* TiRh2Si (I4/mmm), neutral Ti-on-Rh antisite defect (Ti_{Rh}), 32 atoms per supercell: r2SCAN meta-GGA near-Fermi-level density of states (DOS, window half-width ≈ 0.4 eV) 0.429 states/eV per atom
* Ti2TaVN2 (P4mm): BLYP near-Fermi-level density of states (DOS, window half-width ≈ 0.4 eV) 0.532 states/eV per atom